Formula; Theory; Remark; Result
cubic NaF(100)/anti-Ruddlesden-Popper Ca₄P₂O(001) stack; r²SCAN+rVV10; -; "work of separation 0.599 J/m²; shortest distance across 2.32 Å; interface dipole -1.33 eV"
hexagonal LaGa₂(0001)/cubic SrF₂(111) stack; r²SCAN+rVV10; this method failed a lab check: work of separation; work of separation 0.873 J/m²